First-principles data

DFT (PBEsol) gives LaYO3 in R-3 (+1.5% biaxial strain in the (11-20) plane) a me* of 0.55 m_0.
HSEsol gives LiZrCoSi in F-43m a me* of 1.25 m_0.
rVV10 gives C7BrF4N in Pna21 (at 3 GPa) a me* of 2.60 m_0.
r2SCAN meta-GGA predicts that Cs6RbKCu4P4 in Cm has a me* of 0.38 m_0.